| compound | space group | theory | shear modulus [GPa] | Young's modulus [GPa] |
|---|---|---|---|---|
| NbBS | R-3m, rhombohedral | r2SCAN+rVV10 | 52 | 130 |
| Zr4InSe8 | R-3m, rhombohedral | r²SCAN | 18 | 42 |
| Cs2MgBr4 | I4/mmm | r2SCAN+rVV10 | 7 | 19 |
| Mg4MnTe4Se | I-4 | r2SCAN+rVV10 | 14 | 37 |
| Hf2Ge | P-62m, hexagonal | r²SCAN | 85 | 212 |
| Sc5O2 | C2/m | LDA | 42 | 111 |
| Sc3AsSe2 | Immm, orthorhombic | r2SCAN+rVV10 | 55 | 136 |
| ZrLuN2 | R-3m, rhombohedral | r²SCAN | 169 | 407 |